Calculated properties

LAK on r²SCAN geometries run on low-density amorphous structure of InGaZnO4 at 5.24 grams per cubic centimetre, Ga atom (bonded to 4 O; 2.55 Å from the defect) at interstitial H (charge -1; as H on metal; nearest metals Ga at 1.6 Å, Ga at 1.8 Å, Ga at 2.6 Å, Zn at 2.7 Å and Zn at 3.4 Å) (remark: such values missed their lab check; a learned potential made the glass; usually not the lowest form at this charge; the sign means little, as η is near 1) finished: quadrupole coupling C_Q of ⁷¹Ga = 6.2 MHz